monoclinic ZrO2 (P21/c), Al on Zr's site next to a vacancy of O, charge 0, spin 1/2, on the O site with 3 Zr at a mean 2.09 Å, about C1 symmetry, nucleus: Zr with 6 O at 2.04 to 2.26 Å, with the most spin; HSE (remark: hardly checked against measurements for such a metal; the orbital term is left out, and may be large; the isotropic part lacks core polarization); axial hyperfine parameter b of ⁹¹Zr (defined by A∥ = a + 2b) -15.2 MHz